First-principles data

Crystal & Space group & System & Theory & Result \\
\hline
Cu1 Mo1 Ru4 & I422, No. 97 & - & WC & mean density of states in a window of roughly ±0.2 eV centred on E$_{F}$ 1.291 states/eV per atom \\
Sr1 Te4 Y2 & P2/m, No. 10 & - & hybrid DFT (HSE06) & unit cell dimension a 7.540 Å; unit cell dimension b 4.448 Å; unit-cell parameter c 8.076 Å; mass density 4.987 g/cc; average nearest-neighbor distance ⟨d$_{NN}$⟩ 3.092 Å; angle between the a and c axes of the conventional cell 107.5 deg \\
As1 Ba2 N4 V1 & P4mm, No. 99 & at the lattice parameters of Ba$_{2}$PVN$_{4}$ & DFT (r2SCAN) & average nearest-neighbor distance ⟨d$_{NN}$⟩ 2.091 Å; mean first-shell distance at the As site 1.798 Å \\
Ga1 Mo4 Se4 Te4 & F-43m, No. 216 & - & hybrid DFT (HSE06) & largest on-site spin moment 0.230 μB \\